First-principles data

Tl$_2$O$_2$ClBr in Pmm2, $\mathrm{Se_{Br}}$, 1 of 4 replaced
functional: r²SCAN+D3(BJ)
energy of substitution: 1.99 eV

Sr$_5$MgIn$_4$ in P4/mmm
functional: r2SCAN
theoretical bandgap: 0.00 eV

Ni$_4$GeSi (100) in Pmn2$_1$, film thickness 5.6 Å
functional: HSE06
electronic density of states near the Fermi level (within about 0.2 eV): 0.323 states/eV per atom

In3BiTe4 in I4/mmm
functional: r2SCAN
unit-cell parameter a: 6.307 angstrom
c-axis length: 12.74 angstrom
D$_{calc}$: 6.969 g/cm3
mean NN distance: 3.153 angstrom
shortest interatomic distance d$_{min}$: 3.153 angstrom

LaYPd4Al2 in P-6m2, neutral Y-on-Pd antisite (11-fold site), 32-atom cell, from the pure elements
functional: PBEsol
formation energy E$_f$: 2.48 eV

PbSnS2 in P21/c, Al substituting for Pb, 1 in 8
functional: r²SCAN+rVV10
total spin magnetic moment of the cell: 1 Bohr magnetons
highest spin moment of any atom: 0.225 Bohr magnetons

D022 titanium trialuminide
functional: vdW-DF3-opt2
electronic density of states near the Fermi level (within about 0.4 eV): 0.460 states/eV per atom

Cu4Ge in I4/m
functional: HSEsol
electronic density of states near the Fermi level (within about 0.4 eV): 0.193 states/eV per atom

TaSn$_2$ (0001) in P6$_4$22, film thickness 14.8 Å
functional: HSE06
electronic density of states near the Fermi level (within about 0.2 eV): 0.628 states/eV per atom

CeAu4Zn2 in I4/mmm, (100) surface, 3.5 Å film
functional: HSE06
theoretical bandgap: 0.00 eV

AuGa, (10$\bar{1}$0)-cut slab, thickness t ≈ 10 Å
functional: r2SCAN
electronic density of states near the Fermi level (within about 0.2 eV): 0.418 states/eV per atom

Ti$_2$Ru in I4/mmm, vanadium substitutional on titanium, 1 of 18 replaced
functional: LDA
electronic density of states near the Fermi level (within about 0.4 eV): 0.957 states/eV per atom

Ag$_2$AlGaSSe$_3$ in P1
functional: HSE06
theoretical bandgap: 2.06 eV

CaAl2Se4 in Cccm, Si substituting for Al, 1 in 12
functional: MS0
remark: doubtful: it includes the strain energy of another functional's geometry
energy of substitution: 3.24 eV

potassium germanium chloride (KGeCl$_3$) in P$\bar{1}$, neutral $\mathrm{Ge_{i}}$, 30-atom simulation cell, with respect to the elemental phases
functional: BEEF-vdW
remark: doubtful: it includes the strain energy of another functional's geometry
formation energy E$_f$: 2.03 eV

HfTa$_5$C$_6$ in C2/m, neutral $\mathrm{V_{C}}$ (site 1 of 2), simulation box of 36 atoms
functional: r2SCAN
electronic density of states near the Fermi level (within about 0.4 eV): 0.289 states/eV per atom

Sc$_4$Ir$_2$In in C2/m
functional: PBEsol
electronic density of states near the Fermi level (within about 0.4 eV): 0.606 states/eV per atom

LaPdAgAl$_2$ in Cmme
functional: BEEF-vdW
electronic density of states near the Fermi level (within about 0.4 eV): 0.689 states/eV per atom

Rb$_2$OsF$_6$ (111) in Fm$\bar{3}$m, film thickness 14.9 Å
functional: LDA
theoretical bandgap: 0.00 eV

α-tellurium dioxide in P4$_1$2$_1$2, $\mathrm{Co_{Te}}$, 1 of 8 replaced
functional: optPBE-vdW
remark: doubtful: it includes the strain energy of another functional's geometry
energy of substitution: 1.87 eV

Pt$_2$PdGe$_4$ (11$\bar{2}$0) in R$\bar{3}$m, film thickness 4.0 Å
functional: r2SCAN
mean NN distance: 2.446 angstrom
film thickness (nucleus to nucleus): 2.565 angstrom
shortest interatomic distance d$_{min}$: 2.440 angstrom

BeGeN$_2$, (110)-cut slab, thickness: approx. 7 Å, indexing: ordered cell
functional: mTASK
electron affinity: 2.95 eV

Hg$_6$S$_2$Se$_3$Te in P$\bar{4}$m2, neutral $\mathrm{V_{S}}$, 24-atom simulation cell, with respect to the elemental phases
functional: AM05
remark: doubtful: it includes the strain energy of another functional's geometry
formation energy E$_f$: 1.04 eV

RbInPo in Cmcm
functional: PBEsol
electronic density of states near the Fermi level (within about 0.2 eV): 0.104 states/eV per atom